amorphous In-Ga-Zn oxide (In:Ga:Zn = 3:2:1), O atom (bonded to 1 In, 1 Ga and 1 Zn; 3.71 Å from the defect) at interstitial H (charge -1; as H on metal; nearest metals In at 1.8 Å, Ga at 1.9 Å, Ga at 2.3 Å, In at 2.6 Å and Ga at 3.7 Å) by DFT-r2SCAN (remark: such values missed their lab check; a learned potential made the glass; usually not the lowest form at this charge; includes a lasting rearrangement of the glass) → ¹⁷O NMR quadrupolar coupling parameter C_Q 2.26 MHz, EFG asymmetry parameter η 0.39
amorphous indium gallium zinc oxide with an atomic ratio of In:Ga:Zn = 2:1:3, O atom (bonded to 2 In and 2 Zn; 3.54 Å from the defect) at interstitial H (charge +1; as a hydroxyl; nearest metals In at 2.4 Å, Zn at 2.4 Å, Zn at 2.5 Å, Zn at 2.6 Å and Zn at 2.7 Å) by DFT-r2SCAN (remark: such values missed their lab check; a learned potential made the glass) → ¹⁷O NMR quadrupolar coupling parameter C_Q -2.39 MHz, EFG asymmetry parameter η 0.78
non-crystalline Ga-Zn oxide of metal composition Ga:Zn = 1:5, O atom (bonded to 2 Ga and 1 Zn; 3.09 Å from the defect) at interstitial H (charge +1; as a hydroxyl; nearest metals Ga at 2.5 Å, Zn at 2.6 Å, Zn at 2.9 Å, Zn at 2.9 Å and Zn at 3.0 Å) by LAK on r2SCAN geometries (remark: such values missed their lab check; a learned potential made the glass) → ¹⁷O NMR quadrupolar coupling parameter C_Q 4.24 MHz
amorphous In-Zn oxide (In:Zn = 2:1), O atom (bonded to 4 In; 2.42 Å from the defect) at interstitial H (charge -1; as H on metal; nearest metals In at 1.8 Å, In at 2.1 Å, In at 2.4 Å, Zn at 3.0 Å and Zn at 3.1 Å) by HSE06 on r2SCAN geometries (remark: such values missed their lab check; a learned potential made the glass; usually not the lowest form at this charge) → ¹⁷O NMR quadrupolar coupling parameter C_Q 2.62 MHz
amorphous indium gallium zinc oxide with an atomic ratio of In:Ga:Zn = 10:1:1, O atom (bonded to 3 In; to 4 In without the defect; 3.42 Å from the defect) at interstitial H (charge +1; as a hydroxyl; nearest metals In at 2.7 Å, In at 2.7 Å, In at 2.9 Å, Zn at 3.1 Å and In at 3.1 Å) by DFT-r2SCAN (remark: such values missed their lab check; a learned potential made the glass) → ¹⁷O NMR quadrupolar coupling parameter C_Q 5.49 MHz, EFG asymmetry parameter η 0.69
amorphous In-Zn oxide (In:Zn = 5:1), O atom (bonded to 3 In at 2.09 to 2.19 Å) (the lower in coupling of 2 such), defect-free, quenched sample 7 by DFT-r2SCAN (remark: such values missed their lab check; a learned potential made the glass) → ¹⁷O NMR quadrupolar coupling parameter C_Q -2.69 MHz, EFG asymmetry parameter η 0.87
non-crystalline In-Ga oxide of metal composition In:Ga = 1:5, O atom (bonded to 3 Ga; 3.80 Å from the defect) at an O vacancy (charge 0; the missing O was bonded to 4 Ga; nearest metals Ga at 1.5 Å, Ga at 2.0 Å, Ga at 2.3 Å, Ga at 2.4 Å and Ga at 3.3 Å) by HSE06 on r2SCAN geometries (remark: such values missed their lab check; a learned potential made the glass) → ¹⁷O NMR quadrupolar coupling parameter C_Q 3.14 MHz
amorphous indium gallium zinc oxide with an atomic ratio of In:Ga:Zn = 1:2:1, O atom (bonded to 2 Ga and 1 Zn; 3.55 Å from the defect) at interstitial H (charge +1; as a hydroxyl; nearest metals Ga at 2.4 Å, Ga at 2.4 Å, Zn at 2.6 Å, Zn at 2.7 Å and In at 2.8 Å) by LAK on r2SCAN geometries (remark: such values missed their lab check; a learned potential made the glass) → ¹⁷O NMR quadrupolar coupling parameter C_Q 5.42 MHz
non-crystalline Ga-Zn oxide of metal composition Ga:Zn = 2:1, O atom (bonded to 3 Ga at 1.81 to 2.07 Å), pristine, quenched model 8 by HSE06 on r2SCAN geometries (remark: such values missed their lab check; a learned potential made the glass; the sign means little, as η is near 1) → ¹⁷O NMR quadrupolar coupling parameter C_Q -5.64 MHz
amorphous indium gallium zinc oxide with an atomic ratio of In:Ga:Zn = 3:1:1, O atom (bonded to 3 In; to 4 In without the defect; 1.90 Å from the defect) at interstitial H (charge -1; as a hydroxyl; nearest metals In at 2.4 Å, In at 2.7 Å, In at 2.7 Å, In at 3.0 Å and Ga at 3.2 Å) by HSE06 on r2SCAN geometries (remark: such values missed their lab check; a learned potential made the glass; the structure isn't a minimum in HSE06; it may ionize in a larger cell; metals trap two of the electrons, and in HSE06 such forms are almost never as stable as charge +1) → ¹⁷O NMR quadrupolar coupling parameter C_Q -1.41 MHz
Ga2O3 (amorphous), O atom (bonded to 3 Ga; 3.92 Å from the defect) at interstitial H (charge -1; as a hydroxyl; nearest metals Ga at 2.3 Å, Ga at 2.5 Å, Ga at 2.7 Å, Ga at 2.8 Å and Ga at 3.0 Å) by DFT-r2SCAN (remark: such values missed their lab check; a learned potential made the glass; metals trap two of the electrons; includes a lasting rearrangement of the glass) → ¹⁷O NMR quadrupolar coupling parameter C_Q 4.11 MHz, EFG asymmetry parameter η 0.75
amorphous indium gallium zinc oxide with an atomic ratio of In:Ga:Zn = 1:3:6, O atom (bonded to 2 Ga and 1 Zn; 3.67 Å from the defect) at interstitial H (charge -1; as a hydroxyl; nearest metals Zn at 2.3 Å, Zn at 2.4 Å, Ga at 2.6 Å, Zn at 2.6 Å and In at 3.0 Å) by HSE06 on r2SCAN geometries (remark: such values missed their lab check; a learned potential made the glass; metals trap two of the electrons, and in HSE06 such forms are almost never as stable as charge +1; includes a lasting rearrangement of the glass) → ¹⁷O NMR quadrupolar coupling parameter C_Q 5.41 MHz
amorphous indium gallium zinc oxide with an atomic ratio of In:Ga:Zn = 4:1:1, O atom (neighbours Ga at 1.86 Å (which has 3 O), In at 2.01 Å (4 O), In at 2.15 Å (5 O); 2.48 Å from the defect) at an O vacancy holding one H (charge +1; as H on metal; the missing O was bonded to 2 In, 1 Ga and 1 Zn; nearest metals Ga at 1.9 Å, In at 2.3 Å, Zn at 2.5 Å, In at 2.7 Å and In at 3.9 Å) by LAK on r2SCAN geometries (remark: such values missed their lab check; a learned potential made the glass) → ¹⁷O NMR quadrupolar coupling parameter C_Q 5.23 MHz, EFG asymmetry parameter η 0.46
amorphous In-Ga-Zn oxide (In:Ga:Zn = 2:3:1), O atom (bonded to 1 In and 2 Ga; 3.89 Å from the defect) at an O vacancy (charge +2; the missing O was bonded to 1 In and 2 Ga; nearest metals Ga at 2.3 Å, Ga at 2.4 Å, In at 2.6 Å, Zn at 2.8 Å and Ga at 3.1 Å) by HSE06 on r2SCAN geometries (remark: such values missed their lab check; a learned potential made the glass; includes a lasting rearrangement of the glass) → ¹⁷O NMR quadrupolar coupling parameter C_Q 4.76 MHz
In2O3 (amorphous), O atom (bonded to 3 In at 2.06 to 2.12 Å) (the lower in coupling of 2 such), pristine, quenched model 6 by HSE06 on r2SCAN geometries (remark: such values missed their lab check; a learned potential made the glass) → ¹⁷O NMR quadrupolar coupling parameter C_Q 5.14 MHz
amorphous Ga-Zn oxide (Ga:Zn = 1:2), O atom (bonded to 1 Ga and 2 Zn; 3.86 Å from the defect) at interstitial H (charge -1; as a hydroxyl; nearest metals Zn at 2.4 Å, Zn at 2.4 Å, Ga at 2.5 Å, Zn at 2.9 Å and Zn at 3.1 Å) by LAK on r2SCAN geometries (remark: such values missed their lab check; a learned potential made the glass; metals trap two of the electrons, and in HSE06 such forms are almost never as stable as charge +1; includes a lasting rearrangement of the glass) → ¹⁷O NMR quadrupolar coupling parameter C_Q 4.44 MHz